Crystal; Space group; Case; Functional; Remark; Result
a-GaZnO (Ga:Zn = 1:1); -; "Ga atom (bonded to 4 O; 3.75 Å from the defect) at an O vacancy holding one H (charge -1; as H on metal; the missing O was bonded to 2 Ga and 2 Zn; nearest metals Ga at 1.1 Å, Ga at 1.7 Å, Zn at 2.3 Å, Zn at 2.4 Å and Zn at 3.5 Å)"; r²SCAN; "such values missed their lab check; a learned potential made the glass; metals trap two of the electrons"; "⁷¹Ga quadrupolar coupling constant C_Q 22.3 MHz; quadrupolar asymmetry 0.54"
Cu2O; Pn-3m; N on O's site next to interstitial H, charge 0, Cs symmetry, local vibrational mode: the 5th highest of 5, in a phonon gap; r²SCAN; "its lab check passed, but had no case like this; the structure may be metastable in r2SCAN"; "deuterium isotopic shift Δν in the harmonic approximation (D substituted for the defect H) -25.3 cm⁻¹; harmonic H/D frequency ratio with the defect's H replaced by D 1.054; isotopic shift in harmonic frequency on replacing the defect's ¹⁴N with ¹⁵N -11.1 cm⁻¹"
bimolecular gas-phase exchange HfHF3 + BH3 → HfH2F2 + BH2F; -; -; r²SCAN-D4//ωB97X-D3(BJ); not checked against measurements; ΔHr(T = 298 K) 85.9 kJ mol⁻¹
the reaction NH3* → NH2* + H* on Ir(211) precovered with 14.6 F per nm²; -; 1.09 nm² cell; harmonic transition-state theory on optB88-vdW//rev-vdW-DF2; "the same calculation in rev-vdW-DF2 missed its lab check on clean surfaces' barriers; the layer rearranges into a lower form than its reference; the layer rearranges into a higher form than its reference, and a lower one may exist; the layer has a lower arrangement that the search missed; the barrier may be too high, as the path starts above the reactants' lowest state; the surface itself rearranges"; log10 of the backward rate constant in site⁻¹ s⁻¹ at 300 °C and unit coverages 2.3
pentamolybdenum trisilicide; I4/mcm; W5Si3 structure, under uniaxial tensile stress along [001]; RPBE; past the first instability in r2SCAN; "true stress at 10% elongation 19.8 GPa; true stress at 12.5% elongation 21.7 GPa; true stress at 15% elongation 22.9 GPa; true stress at 17.5% elongation 23.9 GPa; true stress at 20% elongation 24.9 GPa; true stress at 22.5% elongation 25.5 GPa"
β-Si3N4(10-10) with 4.5 NH2 and 4.5 NH per nm²; -; etch step (*N)3Si(OH) + H2O(g) → (*N)2Si(OH)2 + *NH (H2O breaking the Si-N back bond, with a neighbouring group of the surface as the proton's relay), 1.32 nm² cell; HSE06-D3(BJ)//r²SCAN+rVV10 with a CCSD(T) cluster correction; r2SCAN+rVV10 missed its lab check on barriers; "activation energy from the adsorbed state 3.01 eV; ETS (relative to separated reactants) 2.43 eV; activation energy of the reverse reaction 2.57 eV"
otherwise pristine GaP(110) surface; -; "reaction PH3(g) + Cl* → PH2* + HCl(g) (exchange with a surface group; the molecule's H atom bonds to the surface group's Cl atom, and the rest of the molecule stays on the surface) at a surface Ga atom, H adsorbed on a neighboring P atom, simulation cell of 1.25 nm²"; HSE06-D3(BJ)//r²SCAN+rVV10; its k-points omit Γ, so the gap may be too wide; "calculated thin-slab band gap including surface states before the reaction 2.39 eV; energy of the slab's highest occupied state with respect to vacuum prior to reaction -6.27 eV; vacuum-aligned lowest empty level of the slab before the surface reaction -3.87 eV; calculated thin-slab band gap including surface states after the reaction and removal of any gaseous product 2.24 eV; position of the slab's highest filled level on the vacuum scale following the reaction and release of any volatile product -5.96 eV; slab ε_LUMO referenced to the vacuum level (after the step, any evolved gas removed) -3.72 eV"
surface-hydroxylated m-HfO2(-111) (2.3 OH_t and 2.3 OH_br per nm²); -; "Br atom (bonded to Br; accepting an H bond from O) of intact adsorbed Br2, surface coverage 0.76 nm⁻²"; r²SCAN+rVV10; -; "bond length d(Br-Br) 2.39 Å; H···A contact length of the accepted hydrogen bond (D = O) 2.48 Å; perpendicular height above the outermost heavy atom of the adsorbate-free substrate 2.3 Å"